## calcium fluosilicate (R-3, rhombohedral), +2% uniaxial strain along [0001], other dimensions held
DFT-PBEsol results
computed band gap: 7.60 eV

## CdHg$_{3}$Zn$_{4}$Se$_{8}$ (P3m1, trigonal)
DFT (LDA) results
volume: 24.8 Å³ per atom

## GeSi8C (R3m), -4.5% uniaxial strain along [11-20]
GFN1-xTB (tight binding) results
remark: doubtful: this method may have relaxed the cell to another structure than the given one
volume: 20.2 Å³ per atom

## elemental sulfur (Pnnm, orthorhombic), +1.5% biaxial strain in the (001) plane
r²SCAN+D3(BJ) results
electron effective mass: 0.94 m_0